The etch step (*N)2(*NH)Si(SH) + HF(g) → (*N)2(*NH)SiF + H2S(g) (HF replacing SH) on β-Si₃N₄(0001) with NH₂ and NH coverages of 6.0 and 6.0 nm⁻² (1.50 nm² surface cell) was studied in HSE06-D3(BJ)//r2SCAN+rVV10 with a ωB97M-V cluster correction (remark: not checked against measurements), where its binding energy of the reactant to the surface (negative if bound) equals -0.40 eV, its overall reaction energy (isolated reactants to isolated products) equals -0.84 eV, its relative energy of the adsorbed product state (separated reactants = 0) equals -1.15 eV and its desorption energy of the gas-phase product equals 0.31 eV.

The etch step (*O)SiF3 + COF2(g) → *OCOF + SiF4(g) (COF2 breaking the last Si-O back bond; once the site has reacted with 2 HF) on amorphous SiO2 with 4.1 OH per nm² (at the Si that starts bonded to F at 1.56, F at 1.57, F at 1.57 and O at 1.60 Å, whose 1.60 Å bond breaks, 1.45 nm² cell) was studied in r2SCAN+rVV10 (remark: not checked against measurements; one patch of a glass that a learned potential made; one site of one small amorphous model; the surface is metastable, as it has a lower form), where its binding energy of the reactant to the surface (negative if bound) equals -0.49 eV, its overall reaction energy (isolated reactants to isolated products) equals -0.17 eV, its net energy change from separated reactants to separated products at the best site located equals -0.48 eV and its relative energy of the adsorbed product state (separated reactants = 0) equals -0.51 eV.

The etch step (*Si)2(*SiCl)Si• + C2F6(g) → (*Si)2(*SiCl)SiF + CF3(CF2)(g) (the dangling bond taking F from C2F6) on (2×1)-reconstructed Si(100) carrying one Cl on every dimer atom (1.18 nm² surface cell) was studied in RPBE//r2SCAN+rVV10 (remark: not checked against measurements), where its initial-state adsorption energy E_ads (negative values indicate binding) equals 0.21 eV, its overall reaction energy, separated reactants to separated products equals -0.41 eV, its reaction energy with products still adsorbed, relative to the separated reactants equals -0.31 eV and its product desorption energy equals -0.10 eV.

Within r2SCAN+rVV10, the reaction PH3(g) → PH2* + H* (dissociative adsorption) at two neighbouring atoms of a step's edge (bare Si and bare Si) on stepped 4H-SiC(0001̄) surface with bilayer steps, H-terminated except at the reaction site (2.62 nm² surface cell) (remark: not checked against measurements; a structure isn't fully relaxed; its electronic state is in doubt) is found to have a binding energy before reaction (negative if bound) of -0.60 eV and a reaction energy from separated reactants to product of -3.09 eV.

The reaction Si2Cl6(g) + H* → SiCl3* + SiHCl3(g) (exchange with a surface group; the two bonds swap partners) at a surface Ge atom next to Si on H:Si(001)-2×1 (2.36 nm² supercell) was studied in RPBE//r2SCAN+rVV10 (remark: not checked against measurements), where its initial-state adsorption energy ΔE_ads (negative if energetically favourable) equals 0.59 eV, its overall reaction energy ΔE (isolated reactants → isolated products) equals -0.14 eV, its relative energy of the adsorbed product state before desorption (separated reactants = 0) equals 0.10 eV and its desorption energy of the gas-phase product equals -0.24 eV.

Within HSE06-D3(BJ)//r2SCAN+rVV10 with a ωB97M-V cluster correction, the reaction SiH2Cl2(g) → SiH2Cl* + Cl* (dissociative adsorption) at the two atoms of one dimer (bare Ge and bare Ge) on hydrogen-passivated (2×1) reconstruction of the germanium (001) surface, outside the reaction site (2.56 nm² surface cell) (remark: not checked against measurements) is found to have a binding energy before reaction (negative if bound) of -0.57 eV and a reaction energy from separated reactants to product of -1.69 eV.

The reaction NH2* + H2S → SH* + NH3 (surface group's replacement) on AlN(101̄0) slab whose top Al atoms each carry one NH₂ and whose top N atoms each carry one H (0.93 nm² supercell) was studied in RPBE//r2SCAN+rVV10 (remark: not checked against measurements), where its initial-state adsorption energy ΔE_ads (negative if energetically favourable) equals 0.04 eV, its overall reaction energy ΔE (isolated reactants → isolated products) equals -0.11 eV, its net energy change from isolated reactants to isolated products at the most favorable site examined equals -0.27 eV, its relative energy of the adsorbed product state before desorption (separated reactants = 0) equals -0.14 eV and its desorption energy of the gas-phase product equals 0.02 eV.